Simulation summary

We ran HSE06 on r2SCAN geometries on an O atom (bonded to 1 In, 1 Ga and 1 Zn; 2.71 Å from the defect) at an O vacancy holding one H (charge +1; as H on metal; the missing O was bonded to 1 Ga and 2 Zn; nearest metals Ga at 1.7 Å, Zn at 2.2 Å, Zn at 2.3 Å, Ga at 3.2 Å and Ga at 3.4 Å) in amorphous InGaZnO4 (remark: such values missed their lab check; a learned potential made the glass) and found that its ¹⁷O quadrupole coupling constant (C_Q) is 2.43 MHz.